First-principles data

rev-vdW-DF2 gives a neutral S-site vacancy (site 1 of 3) in Hf₃S₈Ti in P2/m (pure-element reservoirs, 24-atom supercell) (remark: doubtful) a formation energy E_f of 3.21 eV.